Simulation summary

| Formula | Space group | Case | Method | Result |
|---|---|---|---|---|
| InHf2Te4 | No. 10 | point defect Ta_{Hf} (site 1 of 2), 1 in 8 | DFT-r2SCAN | lattice constant a 6.883 Å; lattice constant b 4.002 Å; lattice constant c 8.619 Å; mean distance from the doped site to its 6 nearest neighbours 2.868 Å; change in volume per atom -0.775 % |
| ZnHgS2 | No. 26 | point defect Cu_{Zn}, 1 in 8 | DFT-r2SCAN | lattice constant a 3.943 Å; lattice constant b 6.912 Å; lattice constant c 6.568 Å; mean distance from the doped site to its 4 nearest neighbours 2.289 Å; change in volume per atom -0.766 % |
| reznitskyite (VMgCaO4F) | - | point defect Y_{Ca}, 1 in 4 | DFT-HSE06 | lattice constant a 6.737 Å; lattice constant b 8.966 Å; lattice constant c 7.191 Å; mean distance from the doped site to its 7 nearest neighbours 2.368 Å; change in volume per atom -0.334 % |
| Ru5Nb3B2 | No. 127 | - | DFT-r2SCAN | lattice constant a 9.409 Å; lattice constant c 2.998 Å |